Computed values

formula; case; method; remark; result
Si2N• dangling-bond center near the nitrided SiO₂/Si(110) interface; 0.3 Å into the amorphous SiO2 from interface 2, total charge 0, reaction: N-H + H′2 → N-H′ + HH′; HSE06; "one path at one site in one model; this method missed its lab check"; "relative energy of the initial configuration (zero: neutral passivated defect alone + gaseous H₂) 0.35 eV; energy of the transition state with respect to a lone neutral passivated site and a free H₂ molecule 3.56 eV; energy of the final state with respect to the neutral passivated site alone and a free H₂ molecule 0.35 eV"
As dangling bond (backed by one Al, one Ga and one In) near the interface of Al₂O₃ on As-terminated In₀.₅Ga₀.₅As(001); 1.1 Å into the In0.5Ga0.5As from interface 1, the upper As-terminated (001) face of In0.5Ga0.5As against Al2O3, total charge 0, reaction: As-H + H′2 → As-H′ + HH′; r2SCAN; "one path at one site in one model; an end point may not be fully relaxed; not checked against measurements"; relative energy of the initial configuration (zero: neutral passivated defect alone + gaseous H₂) 0.52 eV
an N dangling bond (backed by two Si) near the interface of nitrided SiO2 on Si0.75Ge0.25(110) strained to Si; 0.3 Å into the amorphous SiO2 from interface 2, total charge 0, reaction: N-H + H′2 → N-H′ + HH′; RPBE; "one path at one site in one model; the same calculation in HSE06 missed its lab check"; "relative energy of the initial configuration (zero: neutral passivated defect alone + gaseous H₂) 0.65 eV; energy of the transition state with respect to a lone neutral passivated site and a free H₂ molecule 3.85 eV; energy of the final state with respect to the neutral passivated site alone and a free H₂ molecule 0.65 eV"
DB_Si (back-bonded to 1 Ge + 1 O + 1 Si) in the near-interface region of SiO₂/Si₀.₅Ge₀.₅(001) with Si₀.₅Ge₀.₅ strained in plane to Si; 0.7 Å into the Si0.5Ge0.5 from interface 2, total charge 0, reaction: Si-H + H′2 → Si-H′ + HH′; RPBE; "one path at one site in one model; the reactants have a lower arrangement; the same calculation in HSE06 missed its lab check"; relative energy of the initial configuration (zero: neutral passivated defect alone + gaseous H₂) 1.02 eV